Simulation summary

CCSD(T)//ωB97X-D3(BJ) predicts that the gas-phase dissociative ionization e⁻ + B(SMe)3 → B(SMe)2 + SMe⁺ (rearranged) + 2 e⁻ (remark: not checked against measurements) has a thermochemical threshold at 0 K of 12.11 eV. DD-PBE0 on HSE06 geometries predicts that a Mo-on-Al substitution (Mo_Al) in alpha-Al2O3 (charge +2, spin 1/2, about C1 symmetry, nucleus: O with 3 Al at 1.89 to 2.06 Å and 1 Mo at 1.90 Å, 1.9 Å from the atom with the most spin) has an isotropic hyperfine parameter a for ¹⁷O of -2.35 MHz, a ¹⁷O anisotropic HFCC A_aniso (A∥ = A_iso + 2A_aniso) of -10.5 MHz, a nuclear quadrupole coupling constant of ¹⁷O of -2.02 MHz and a spin-up minus spin-down electron count in the atom's Voronoi cell of 0.058 electrons. r2SCAN predicts that Br diffusing interstitially in cubic BAs [F-43m] (path: the lowest for long-range travel, charge -1) (remark: a rival form or path lies close; not checked against measurements) has an Em(ΔV/V0 = -1.5%, hydrostatic strain) of 1.006 eV, an Em(ΔV/V0 = +1.5%, hydrostatic strain) of 1.014 eV, a lowest migration barrier over all orientations under -2% biaxial strain in the (001) plane of 0.852 eV, a lowest migration barrier over all orientations under +2% biaxial strain in the (001) plane of 0.961 eV, an Em under [110] uniaxial stress at -1% strain (most favourable orientation) of 1.008 eV and an Em under [110] uniaxial stress at +1% strain (most favourable orientation) of 1.119 eV. transition-state theory on PBEsol predicts that a single Rh adatom at a close-packed step of V(110) (remark: the same calculation in r2SCAN+rVV10 missed its lab check on barriers; the adatom is metastable, as it's lower once it enters or rearranges the surface) has a single-path rate of terrace migration by hopping at 25 °C of 2.3e+06 s⁻¹, a single-path rate of terrace migration by hopping at 100 °C of 3.4e+07 s⁻¹, a single-path rate of terrace migration by hopping at 250 °C of 7.6e+08 s⁻¹ and a single-path rate of terrace migration by hopping at 400 °C of 4.3e+09 s⁻¹. r2SCAN predicts that Si diffusion along the Σ11 (113)[1-10] symmetric tilt grain boundary in fcc Ir (remark: this method missed its lab check) has a solute segregation energy from the preferred site in bulk iridium (negative for binding) of -0.54 eV. HSE06 gives the Zr–N complex (Zr_La–N_O) in A-La2O3 (charge +3, spin 1/2, on the O site with 4 La at a mean 2.39 Å, about C1 symmetry, nucleus: O with 1 Zr at 2.14 Å and 4 La at 2.70 to 2.94 Å, 2.73 Å from the atom with the most spin) a smallest-magnitude principal value of the ¹⁷O hyperfine tensor of -3.05 MHz, a principal component of A(¹⁷O) with the second-largest magnitude of -3.21 MHz, a ¹⁷O A-tensor eigenvalue of largest magnitude of -15.2 MHz and a core-polarisation term of the isotropic ¹⁷O HFCC of 3.17 MHz. rev-vdW-DF2 gives the band of the C-H stretch of CH3 bonded to N (the 4th highest in wavenumber of 7 such; 5 modes per cell) at the reacting site after the step Ta(NMe2)5 → Ta(NMe2)4* + NMe2* on bare (0001)-oriented Ru (1.0 nm² supercell) (remark: not checked against measurements; the product may have lower forms) an IR intensity per cell with the field normal to the surface of 57 km/mol. ωB97M-V/SMD//B3LYP-D4 predicts that the earliest first-order saddle point in the aqueous hydrolysis of the Si-Si linkage of SiF3-SiH2SiH3, a cluster representing silicon (3 further explicit waters, in pure water, associative path; at this point: Si-O forms and H transfer) has a Si-Si Wiberg bond order (bond to the leaving group) of 0.90, a partial charge on the central Si from IAO population analysis of 1.68 e, a leaving Si atom charge (IAO) of 0.11 e and a Wiberg bond index (WBI) for the incipient Si–O bond of 0.24. RPBE ΔSCF on r2SCAN+rVV10 geometries gives a C atom (bonded to 3 H and N; one of 4 alike) of intact adsorbed Hf(NEtMe)4 on adsorbate-free W (110) facet (θ = 0.67 nm⁻²) (remark: its lab check passed, but had no case like this) a BE(C 1s) relative to the Fermi edge with single-line experimental calibration of 285.41 eV. r2SCAN molecular dynamics predicts that one impact of a neutral 12 eV H atom on p(2×2)-reconstructed clean Si(100) with buckled dimers (target at 0 K, bombarded at normal incidence, line of incidence 1.79 Å from Si in the surface plane and 0.84 Å from Si 1.4 Å beneath it, depth zero at the highest host atom, negative on the vacuum side) (remark: one trajectory, not a mean) has a projectile kinetic energy Ek at time 0.2 fs of 12.13 eV, a projectile kinetic energy Ek at time 1.5 fs of 12.35 eV, a projectile kinetic energy Ek at time 2.8 fs of 12.73 eV, a projectile kinetic energy Ek at time 4 fs of 13.18 eV, a projectile kinetic energy Ek at time 5.3 fs of 13.22 eV and a projectile kinetic energy Ek at time 6.6 fs of 11.38 eV. binary-encounter-Bethe (BEB) theory on G0W0 levels//ωB97X-D3(BJ) gives gaseous TaCl4(OH) (name: tetrachloro(hydroxo)tantalum) (remark: not checked against measurements) a total ionization cross section at an incident electron energy of 12 eV of 0.155 Å², a total ionization cross section at an incident electron energy of 15 eV of 2.42 Å², a total ionization cross section at an incident electron energy of 20 eV of 7.27 Å², a total ionization cross section at an incident electron energy of 30 eV of 13.6 Å², a total ionization cross section at an incident electron energy of 50 eV of 18.6 Å² and a total ionization cross section at an incident electron energy of 70 eV of 19.6 Å². HSE06 on r2SCAN geometries gives an O atom (bonded to 3 In and 1 Zn; 2.93 Å from the defect) at an O vacancy (charge 0; the missing O was bonded to 4 In; nearest metals In at 1.4 Å, In at 2.1 Å, In at 2.2 Å, In at 2.5 Å and In at 3.8 Å) in amorphous In-Ga-Zn-O (In:Ga:Zn = 10:1:1) (remark: such values missed their lab check; a learned potential made the glass; it may ionize in a larger cell) a ¹⁷O quadrupole coupling C_Q (eQV_zz/h) of 2.34 MHz. HSE06 gives the Zr–Ti complex (Zr_Al–Ti_Al) in wurtzite AlN [P63mc] (charge 0, spin 1, about Cs symmetry, nucleus: Al with 4 N at 1.88 to 1.91 Å, 3.02 Å from the atom with the most spin, mean of 2 alike) (remark: the ground state is unsure; the isotropic part lacks core polarization) an isotropic component of the aluminum-27 hyperfine interaction of 5.18 MHz and a ²⁷Al anisotropic hyperfine constant b (A∥ = a + 2b) of 0.52 MHz. r2SCAN gives sodium impurity atoms dissolved in N3 Nb4 [I4/mmm] (element-rich limits at μi = μi(pure element) or where a vacancy formation energy reaches zero, other compounds neglected) (remark: not checked against measurements) an equilibrium activation energy for diffusion by the interstitial mechanism, relative to its most stable site (Nb-rich limit) of 8.59 eV and an equilibrium activation energy for diffusion by the interstitial mechanism, relative to its most stable site (N-rich limit) of 10.22 eV. PBEsol on rescaled r2SCAN geometries gives a free-standing (0001) slab, 0.72 nm thick, of N1 Ta1 [P-6m2] (5 atomic layers thick, Ta-terminated top and bottom, top side covered with 6.7 ordered F adatoms per nm², current in the [1-100] direction at 300 K) (remark: not checked against measurements; functionals differ widely on its moments) a ballistic-limit G/W (chemical potential shift Δμ = -0.2 eV) of 6.20 G₀/nm, a ballistic-limit G/W (chemical potential shift Δμ = -0.1 eV) of 5.45 G₀/nm, a ballistic-limit G/W (chemical potential shift Δμ = +0.1 eV) of 3.94 G₀/nm and a ballistic-limit G/W (chemical potential shift Δμ = +0.2 eV) of 3.38 G₀/nm. r2SCAN predicts that an O vacancy with added 2 H near the interface of SiO2 on Si0.75Ge0.25(110) strained to Si (0.3 Å into the a-SiO2 from interface 1) (remark: one site in one model; not checked against measurements) has a defect passivation energy with a reservoir of H2 molecules and a mid-gap Fermi level in Si0.75Ge0.25 (negative for an exothermic reaction) of -0.61 eV. HSE06 on r2SCAN geometries gives an O atom (neighbours Ga at 1.96 Å (which has 4 O), In at 2.07 Å (5 O), In at 2.08 Å (5 O); 3.62 Å from the defect) at interstitial H (charge -1; as H on metal; nearest metals Ga at 1.7 Å, In at 2.3 Å, Ga at 2.9 Å, Ga at 3.2 Å and In at 3.3 Å) in amorphous indium gallium oxide with an atomic In:Ga ratio of 3:1 (remark: such values missed their lab check; a learned potential made the glass; usually not the lowest form at this charge; the sign means little, as η is near 1) a ¹⁷O quadrupole coupling C_Q (eQV_zz/h) of 3.43 MHz and an EFG asymmetry parameter η of 0.95. transition-state theory on rev-vdW-DF2 with r2SCAN+rVV10's prefactor gives a single Al adatom on graphene under 1.5% of biaxial tension (remark: the same calculation in r2SCAN+rVV10 missed its lab check on barriers; only a scale, as the barrier is under 3 kT) a hop frequency per pathway in the easiest direction at 100 °C of 1.1e+11 s⁻¹, a hop frequency per pathway in the easiest direction at 250 °C of 2.6e+11 s⁻¹ and a hop frequency per pathway in the easiest direction at 400 °C of 4.2e+11 s⁻¹. ωB97M-V//r2SCAN+rVV10 gives the reaction Y(OCH3)* + F* + CH3OH(g) → Y(OCH3)2* + HF(g) at a top Y atom (originally bonded to 3 O and 3 F) on surface-fluorinated bixbyite Y2O3(111) (F coverage: 3.1 atoms/nm²) (surface unit cell of 1.94 nm²) (remark: not checked against measurements) an energy change on ligand uptake of 0.52 eV. DD-PBE0 on HSE06 geometries predicts that the N–Fe complex (N_i–Fe_Ga) in wurtzite GaN (charge +2, spin 2, about C1 symmetry, nucleus: Fe with 5 N at 1.93 to 2.04 Å, part of the defect and with the most spin) (remark: may be spin-contaminated) has a spin-up minus spin-down electron count in the atom's Voronoi cell of 3.679 electrons. DD-PBE0 on HSE06 geometries gives Tc substituting for Ga in monoclinic Ga₂O₃ (charge +3, spin 1/2, on the Ga site with 4 O at a mean 1.84 Å, about Cs symmetry, nucleus: Ga with 6 O at 1.90 to 2.23 Å, 3.55 Å from the atom with the most spin, mean of 2 alike) (remark: the isotropic part lacks core polarization) an A_iso(⁶⁹Ga) of 20.1 MHz and a ⁶⁹Ga anisotropic hyperfine parameter b (A∥ = a + 2b) of 2.13 MHz. HSE06 gives B at an interstitial site (B_i) in rhombohedral Bi2Se3 [R-3m] (remark: a lower state may be missing; spin-orbit coupling matters here, and is left out; this method missed its lab check) a (+3/+1) thermodynamic transition level above the valence band edge of 0.80 eV and a (+3/+1) thermodynamic transition level below the conduction band edge of 0.03 eV. HSE06 on r2SCAN geometries predicts that a Zn atom (bonded to 3 O; to 4 O without the defect; 2.44 Å from the defect) at an O vacancy (charge +2; the missing O was bonded to 4 Zn; nearest metals Zn at 1.8 Å, Zn at 2.1 Å, Zn at 2.4 Å, Zn at 2.5 Å and Ga at 3.0 Å) in amorphous Ga-Zn oxide (Ga:Zn = 1:1) (remark: such values missed their lab check; a learned potential made the glass) has a QCC C_Q for Zn-67 of 45.1 MHz. binary-encounter-Bethe (BEB) theory on G0W0 levels//ωB97X-D3(BJ) predicts that gaseous AlMe2(OH2) (name: aquadimethylaluminium) (remark: this method missed its lab check) has a maximum total ionisation cross section by electron impact of 13.4 Å². r2SCAN+rVV10 predicts that the reaction H2S(g) → SH* + H* (dissociative adsorption; SH goes to the Ga atom and H to the As atom) at two top atoms that face each other across a trough (bare Ga and bare As) on unpassivated clean GaAs(110) surface (surface cell area 1.35 nm²) has a d(S–Ga) at the TS (bond formed) of 2.36 Å, a d(H–As) at the TS (bond formed) of 1.70 Å, a TS bond length of the S–H bond that is cleaved of 1.86 Å and a lower bound on the magnitude of the imaginary frequency at the transition state of 376 1/cm. HSE06 predicts that near-interface V_N, Si3N4 on the polar faces of Al0.25Ga0.75N (a-Si3N4, 5.0 Å from interface 1 on metal-polar Al0.25Ga0.75N(0001), site with 3 Si neighbours) (remark: one site in one model; a metastable level; the glass itself may hold the carrier; includes a wider rearrangement of the stack; the carrier is trapped on other atoms nearby; this method missed its lab check) has a defect transition level (+2/+1) above EV of Al0.25Ga0.75N of 0.78 eV, a conduction band minimum of Al0.25Ga0.75N minus the (+2/+1) charge transition level of 2.94 eV, a (+2/+1) charge transition level above the a-Si3N4 VBM of 0.24 eV and a thermodynamic transition level (+2/+1), energy below the conduction band minimum of amorphous Si3N4 of 4.20 eV. HISS gives an O vacancy with added 2 F near the interface of amorphous Al2O3 on SnO(001) (1.1 Å into the amorphous Al2O3 from interface 1) (remark: one site in one model; shallow levels aren't counted) a charge state stable throughout the band gap of SnO of 0.00 e. DD-r2SCAN gives a Ni-on-Si substitution (Ni_Si) in sinoite (Si2N2O) (total magnetic moment 4 μB for q = 0 and 3 μB for q = -1) (remark: the spin is unsure) a (0/−1) thermodynamic transition level above the valence band edge of 1.91 eV and a (0/−1) thermodynamic transition level below the conduction band edge of 6.13 eV. RPBE//rev-vdW-DF2 gives the reaction WF6* → WF5* + F* on Si-terminated tetragonal WSi2(112) precovered with 3.2 N(CH3)2 per nm² (1.24 nm² surface supercell) (remark: any barrier to entering the layer is left out) an apparent activation energy relative to the gas-phase reactant of 0.69 eV. r2SCAN on r2SCAN+rVV10 geometries gives a surface Al atom (bonded to 7 Al, and to Si of the adsorbate; 0.3 Å above the adsorbate-free surface's top heavy atom) beside the adsorbed product of the step SiHMe3 → SiMe3* + H* on adsorbate-free Al (111) facet (θ = 0.91 nm⁻²) (remark: the product may have lower forms) an atoms-in-molecules (AIM) charge on Al in the ground state of 0.82 e and an atoms-in-molecules (AIM) charge on Al with the core vacancy present and its charge counted of -0.78 e. r2SCAN predicts that Si-site Ge at the Si core of the 90° Lomer dislocation in C1 Si1 [F-43m] (Burgers vector 1/2⟨110⟩, line along ⟨110⟩, glide plane (001), core structure: 5/7 ring, one defect per 12.3 Å of line) (remark: the crystal between the cell's cores is strongly sheared) has a dNN(Ge) at the dislocation core, q = 0 of 2.01 Å, a Löwdin Q(Ge), core site, charge state 0 of 0.79 e, a distance of the lowest-energy site from the dislocation core centre, charge state 0 of 2.4 Å and a Voronoi excess volume, before segregation, of its most favourable core site at charge 0 of 12.6 %. rev-vdW-DF2 gives CH3CHCH2 adsorbate on Mo5Si3(110), Si-terminated (remark: this method missed its lab check) an adsorbate binding energy (negative = attractive) of -1.40 eV and a formation energy with CH4(g) and H2(g) as reference states of 1.44 eV.